Simulation summary

dipolar dissociation (DD) channel e⁻ + AlCl(NH2)2 → Cl⁻ + [Al(NH2)2]⁺ + e⁻ (gas phase) / B2GP-PLYP-D3(BJ)//ωB97X-D3(BJ) (remark: not checked against measurements) / thermochemical threshold at 0 K 8.29 eV
isolated neutral Pd–W atom pair, lowest state identified, spin-unrestricted SCF / scalar-relativistic ωB97M-V (remark: unlike r2SCAN's) / net unpaired electron count at an internuclear distance of 1.6 Å 2
reaction Cu(Me-amd)* + O* → Cu(CH3NC(CH3)NCH2)* + OH* on Cu(111), Me-amd: N,N'-dimethylacetamidinate / r²SCAN+rVV10//rev-vdW-DF2 (remark: this method puts whole depositions too far uphill) / ΔE of reaction with adsorbates at infinite separation -0.05 eV
fragmentation of gaseous Pt(OAc) into Pt⁻ and OAc upon electron attachment / B2GP-PLYP-D3(BJ)//ωB97X-D3(BJ) (remark: not checked against measurements) / thermochemical threshold at 0 K 0.95 eV
reaction Ir(cod)(Cp)* → Ir(cod)* + (Cp)* on Ir(111), cod: 1,5-cyclooctadiene / harmonic transition-state theory on RPBE//rev-vdW-DF2 (remark: the saddle is mainly another motion than the bond's breaking; the reactant is unbound in this method, so this means little) / log10 of the forward rate coefficient in s⁻¹ at 200 °C 0.5 / log10 of the forward rate coefficient in s⁻¹ at 300 °C 2.9 / log10 of the forward rate coefficient in s⁻¹ at 400 °C 4.5
gas-phase reaction Ag(tfac) → Ag + tfac, tfac: trifluoroacetylacetonato / a collision-limit estimate on PBE0-D3(BJ) (remark: not checked against measurements) / common logarithm of an upper bound on the high-pressure-limit rate constant in s⁻¹ at 200 °C -9.6 / common logarithm of an upper bound on the high-pressure-limit rate constant in s⁻¹ at 300 °C -5.0 / common logarithm of an upper bound on the high-pressure-limit rate constant in s⁻¹ at 400 °C -1.8
gas-phase reaction In(NMe2)2(OiPr) → In(NMe2)2 + OiPr / ωB97M(2)//PBE0-D3(BJ) (remark: not checked against measurements) / bond dissociation energy at 298 K (as an enthalpy) 315.0 kJ/mol
bare TiN(100) surface, octylphosphonic acid adsorbed, 1.78 nm² periodic slab model / r²SCAN+rVV10 (remark: not checked against measurements; crowded by its periodic images; the adsorbed molecule has all but reacted) / E_ads of the molecule (negative = bound) -2.24 eV
CuAu-I ordered InGaAs2, Sb substitutional on Ga, In and Ga in alternate (001) planes (the real alloy is mostly random), charge +2, atom: As with 1 Ga at 2.53 Å, 1 Sb at 2.63 Å and 2 In at 2.67 Å, 2.6 Å from the defect / DFT-r2SCAN / net Bader charge on As in the ground state -0.57 e / shift in the QTAIM atomic charge of As from its value in the defect-free crystal 0.12 e
isolated neutral K–Zr atom pair, in the lowest electronic state located / scalar-relativistic r²SCAN / energy separation of the two lowest-lying electronic configurations found at an internuclear distance of 0.7 Å 0.07 eV / energy separation of the two lowest-lying electronic configurations found at an internuclear distance of 0.8 Å 0.27 eV / energy separation of the two lowest-lying electronic configurations found at an internuclear distance of 0.9 Å 0.52 eV / energy separation of the two lowest-lying electronic configurations found at an internuclear distance of 1 Å 0.43 eV / energy separation of the two lowest-lying electronic configurations found at an internuclear distance of 1.1 Å 0.62 eV / energy separation of the two lowest-lying electronic configurations found at an internuclear distance of 1.2 Å 0.02 eV
an isolated pair of neutral B and Ba atoms, lowest electronic state found, head-on collision, by centre-of-mass energy / scalar-relativistic MP2 (remark: not checked against measurements) / minimum interatomic separation R_min in a collision at 1000 eV 0.4161 Å / minimum interatomic separation R_min in a collision at 3000 eV 0.2607 Å
amorphous phase of In-Ga-Zn-O with 5:1:3 cation stoichiometry, O atom (bonded to 2 In, 1 Ga and 1 Zn; 3.10 Å from the defect) at an O vacancy (charge +2; the missing O was bonded to 2 In and 2 Zn; nearest metals Zn at 2.3 Å, In at 2.6 Å, Zn at 2.8 Å, In at 2.8 Å and Ga at 3.1 Å) / LAK on r²SCAN geometries (remark: such values missed their lab check; a learned potential made the glass; includes a lasting rearrangement of the glass) / nuclear quadrupole coupling constant C_Q of ¹⁷O -3.05 MHz
tetragonal ZrO2 in P42/nmc with Y at 3.12% and Sc at 3.12% of the cation sites and O vacancies at 1.56% of the O sites for charge neutrality, σ = 0, single SQS configuration, Zr30YScO63 / DFT-HSE06 (remark: not checked against measurements) / average ion-clamped dielectric constant ε_∞ 4.68
gas-phase dissociative electron attachment e⁻ + IrMeCl → IrCl⁻ + CH3 / PBE0-D3(BJ)//ωB97X-D3(BJ) (remark: not checked against measurements; a ground state's spin is unsure) / thermochemical threshold at 0 K 0.84 eV
CH3C(CH3)NCCHN* dissociation to CH3C(CH2)NCCHN* + H* on the CoSi(100) surface exposing both Co and Si / harmonic transition-state theory on rev-vdW-DF2 (remark: this method missed its lab check on barriers) / log10 of the forward rate coefficient in s⁻¹ at 200 °C 7.4 / log10 of the forward rate coefficient in s⁻¹ at 300 °C 8.3 / log10 of the forward rate coefficient in s⁻¹ at 400 °C 8.9 / log10 k_b (s⁻¹ per site, unit coverages) at 300 °C 8.8
tetragonal (P42/nmc) phase of HfO2 doped with Ca on 3.12% of cation sites, with 1.56% of the O sites vacant for charge compensation, Hf31CaO63 SQS supercell, one configuration, matched to the polar phase's (111) plane at +2% biaxial strain, own lowest-energy orientation / r²SCAN+rVV10 (remark: the tetragonal cell is distorted, and is tetragonal only on average) / Q_Bader(Ca), mean 1.59 e / Q_Bader(Hf), mean 2.73 e / Q_Bader(O), mean -1.37 e
reduced-density amorphous InGaZnO4 (ρ = 4.75 g cm⁻³), O atom (bonded to 2 In and 1 Zn; 3.50 Å from the defect) at an O vacancy (charge +2; the missing O was bonded to 1 In, 1 Ga and 1 Zn; nearest metals Zn at 1.7 Å, In at 2.3 Å, Ga at 2.3 Å, Ga at 3.3 Å and Zn at 3.5 Å) / DFT-r2SCAN (remark: such values missed their lab check; a learned potential made the glass) / nuclear quadrupole coupling constant C_Q of ¹⁷O -5.46 MHz / quadrupolar asymmetry parameter η_Q 0.88
amorphous phase of In-Ga-Zn-O with 10:1:1 cation stoichiometry, O atom (bonded to 3 In; 3.59 Å from the defect) at an O vacancy (charge 0; the missing O was bonded to 3 In; nearest metals In at 1.7 Å, In at 2.1 Å, In at 2.1 Å, In at 3.1 Å and In at 3.6 Å) / DFT-r2SCAN (remark: not checked against measurements; a learned potential made the glass; with the core hole its sign may differ) / O 1s BE shift (initial state only) vs. mean O BE of the defect-free film -0.21 eV / initial-state O 1s core-level binding energy shift relative to the same atom in the defect-free structure 0.19 eV
amorphous Ga-Zn mixed oxide with a molar Ga-to-Zn ratio of 1:5, O atom (neighbours Zn at 1.95 Å (which has 4 O), Zn at 1.95 Å (4 O), Ga at 2.08 Å (4 O), Zn at 2.11 Å (5 O); 3.87 Å from the defect) at an O vacancy holding one H (charge -1; as H on metal; the missing O was bonded to 1 Ga and 3 Zn; nearest metals Zn at 1.4 Å, Zn at 1.9 Å, Zn at 2.0 Å, Ga at 2.3 Å and Zn at 3.3 Å) / LAK ΔSCF on r²SCAN geometries (remark: not checked against measurements; a learned potential made the glass; it may ionize in a larger cell; metals trap two of the electrons, and in HSE06 such forms are almost never as stable as charge +1; without the cell's charged background, about 0.2 eV higher per unit of positive charge) / O 1s BE shift vs. mean O BE of the defect-free film -1.20 eV
wurtzite GaN (space group P63mc), As on N's site next to a vacancy of N, charge +1, atom: As with 4 Ga at 2.26 to 2.29 Å, part of the defect / HSE06 ΔSCF on r²SCAN geometries (remark: such values missed their lab check) / As 3d XPS chemical shift vs. As on the Ga site (q = +2) -4.72 eV
Pca2_1 ZrO2:Ce (6.25% of cation sites) with the dopants placed in successive adjacent cation planes perpendicular to the polar phase's c axis, σ = 0, Zr30Ce2O64 cell, uniform +P → tetragonal → −P switching / r²SCAN+rVV10 (remark: not checked against measurements) / energy barrier for polarization reversal 29.3 meV per formula unit / energy offset of the reversed-polarization state from the starting state, without dopant migration 0.0 meV per formula unit / half the switched polarization along c 50.9 μC cm⁻²
β-Si3N4 (space group P63/m), Al on Si's site next to C on Si's site, charge 0, C1 symmetry, atom: the defect's C, with 3 N as neighbours / DFT-r2SCAN / Einstein wavenumber ν̃_E in the stiffest direction with the remaining atoms held fixed 1123 cm-1 / Einstein wavenumber along the intermediate principal axis (all other atoms fixed) 1041 cm-1 / single-atom vibrational frequency in the softest direction with all other atoms frozen 624 cm-1
amorphous Ta2O5 with 4.7 OH/nm², reaction O-H* + hexyne → O-(hexyne·H)* (hexyne = 3-hexyne), 1.27 nm² periodic slab model / ωB97M-V//r²SCAN+rVV10 (remark: not checked against measurements; one patch of a glass that a learned potential made; the slab has a lower form) / reaction energy from the separated reactants to the adsorbed products, with the surface annealed -1.68 eV
gaseous SiHMeCl2, name: dichloro(methyl)silane / CCSD(T)//ωB97X-D3(BJ) (remark: not checked against measurements; the ion is at best metastable) / anion VDE 2.30 eV
Ga2O3 (amorphous), O atom (neighbours Ga at 1.95 Å (which has 3 O), Ga at 1.97 Å (5 O), Ga at 2.00 Å (4 O), Ga at 2.10 Å (5 O); 2.22 Å from the defect) at an O vacancy (charge 0; the missing O was bonded to 3 Ga; nearest metals Ga at 1.6 Å, Ga at 1.6 Å, Ga at 1.9 Å, Ga at 3.4 Å and Ga at 3.5 Å), 1 eV broadening, energies calibrated against the measured ZnO peak / r²SCAN with half a core hole (remark: such values missed their lab check; a learned potential made the glass) / onset energy of the oxygen K-edge NEXAFS spectrum at the 0.25 Mb level 531.99 eV / centroid energy of the O K-edge absorption spectrum between 528 and 548 eV 539.21 eV / location of the 1st of 5 maxima in the O K-edge absorption cross-section 532.6 eV / position of the 2nd of 5 oxygen K-edge absorption peaks 534.5 eV / photon energy at the 3rd of 5 O K-edge absorption maxima 536.1 eV / O K-edge XANES peak energy (peak 4 of 5) 539.8 eV
the reaction SiH2I* → SiH2* + I* on Si-terminated TaSi2(10-12) / rev-vdW-DF2 / r(Si···I) of the scissile bond in the transition structure 2.90 Å / transition-state imaginary-mode wavenumber with immobile slab atoms, sign dropped 56 cm-1 / q_Bader(ads) at the TS -0.53 e / change in forward activation energy on including zero-point energy -0.02 eV
diamond (carbon), substitutional Mn atom, charge-state-specific ground-state geometry / DFT-r2SCAN / acceptor ionization energy (1-/0) 2.56 eV / dε(0/-1)/dP, referenced to the VBM 1 meV/GPa / pressure coefficient of E_C − ε(0/-1) 4 meV/GPa
elementary step TaNI* → TaI* + N* over the nitrogen-terminated (10-11) facet of ε-phase TaN / optB88-vdW//rev-vdW-DF2 (remark: the same calculation in rev-vdW-DF2 missed its lab check; the saddle has no imaginary mode on a rigid slab) / forward activation barrier from the adsorbed reactant 1.33 eV
amorphous Al2O3 with 7.2 OH/nm², reaction [C5H7O2]* + Mo(NtBu)2(NMe2)2 → NMe2* + [C5H7O2]Mo(NtBu)2(NMe2)* (Mo(NtBu)2(NMe2)2 = bis(tert-butylimido)bis(dimethylamido)molybdenum) at a full inhibitor layer of acetylacetone (enol) (bound by Hacac + OH* → C5H7O2* + H2O; 3.6 per nm²), less one molecule per cell,, 1.11 nm² periodic slab model / HSE06-D3(BJ)//r²SCAN+rVV10 (remark: not checked against measurements; a lower path may exist; crowded by its periodic images; one patch of a glass that a learned potential made; the slab has a lower form) / surface reaction barrier starting from the adsorbed state 2.98 eV
antipolar orthorhombic (Pbca) Hf0.5Zr0.5O2 with Al on 12.5% of the cation sites, Ti on 6.25% of the cation sites and compensating vacancies on 3.12% of the O sites, stress-free, one quasi-random Hf13Zr13Al4Ti2O62 cell / HSE06 on r²SCAN+rVV10 geometries (remark: not checked against measurements; a more distorted form of the stress-free polar phase is lower) / top of the occupied states relative to that of the polar Pca2_1 phase, anion-aligned 0.00 eV / ΔE_CBM vs polar Pca21 phase (anion alignment) -0.04 eV
fluorinated rutile SnO2(110), with 4.7 terminal F and 4.7 bridging F per nm², band of the Sn-F stretch of F bonded to Sn (6 modes per cell), 1.3 nm² cell / DFT-PBEsol / mean internuclear distance r of the bonds taking part in the stretch 1.910 Å
nickel monoaluminide (space group Pm-3m, No. 221), complex of one Al atom on an Ni site and one Ni vacancy / r²SCAN + transition-state theory with r²SCAN vibrations (remark: this method missed its lab check on diffusion in compounds) / lg D of the migrating defect, D in cm² s⁻¹, 300 °C -23.3